Task: estimate the DFT (r2SCAN) result for rhodium monoboride (RhB) (P-6m2, no. 187).
Answer: density 9.10 g/cm³, energy above competing phases 153 meV/atom, cohesive energy 6.10 eV/atom and states at Fermi level 0.35 per eV per atom

Task: estimate the DFT (r2SCAN) result for HgBe3Br8 (Cc).
Answer: bulk modulus 1 GPa

Q: What does DFT (r2SCAN) give for La$_2$O$_{11}$Ti$_4$ (P6$_3$, no. 173)?
A: The volume is 11.4 Å³ per atom.

Q: What does r²SCAN+rVV10 give for BeGeAs2 (I-42d)?
A: The shear modulus is 59 GPa and the Young's modulus is 141 GPa.